{"formula": "free-standing HfO2 slab (parent phase: monoclinic P21/c, orientation: (111), cation layers: 2)", "case": "4 × (O → 2 F) per face per cell, cell area 49 Å²", "xc": "r2SCAN+rVV10", "remark": "not checked against measurements; it may have no barrier to the lower form; only metastable", "surface energy (mean of both faces, relative to the crystal and free HF and H2O at 0 K) [J/m2]": -0.71, "energy relative to the bulk monoclinic (P21/c) phase and free HF and H2O at 0 K [meV per cation]": -538.2, "energy change from the bare film (per O replaced by 2 F, taking up HF and giving off H2O, negative if favorable) [eV]": -1.814, "energy above the lowest structure found for this film [meV per cation]": 60, "magnitude of the difference between its faces' vacuum levels [eV]": 0.00, "change in ionisation energy from the bare film (from the bulk band edge, mean of both faces) [eV]": 2.81}